| Crystal | Space group | System | Method | Remark | Result |
|---|---|---|---|---|---|
| rhombohedral LaCuO3 | - | (10-14) surface plane, terminated by O over LaCuO, from the bulk band edges | HSE06 hybrid DFT | - | VBM depth below vacuum 6.75 eV |
| Sb2S3 | C2/m | Sn(Sb), site 4i at 0.25 0 0.68 | r²SCAN+rVV10 with HSE06 band edges | further charges may be stable | no-phonon line energy for electron trapping by the defect in charge state 0 1.31 eV; reorganization energy for electron capture by the q = 0 defect 0.50 eV; ⟨ħω⟩ (e⁻ capture, initial q = 0) 26 meV; lower-bound Huang-Rhys factor for capture of an electron by the defect with charge 0 19.3; classical electron capture barrier ΔEb (initial charge 0) 0.33 eV; luminescence band maximum for radiative capture of an electron by the defect with charge 0 0.82 eV |
| intermetallic MgAu4Al | C2/m | (20-1) surface plane, terminated by Au over Mg | r2SCAN meta-GGA | - | WF 4.68 eV |
| CsSb(PO4)2 | P-3 | Si(Sb) | r²SCAN with HSE06 band edges | further charges may be stable | no-phonon line energy for electron trapping by the defect in charge state 0 2.98 eV; reorganization energy for electron capture by the q = 0 defect 1.29 eV; ⟨ħω⟩ (e⁻ capture, initial q = 0) 86 meV; classical electron capture barrier ΔEb (initial charge 0) 0.55 eV; luminescence band maximum for radiative capture of an electron by the defect with charge 0 1.69 eV; PL FWHM (300 K, electron capture, initial charge 0) 0.81 eV |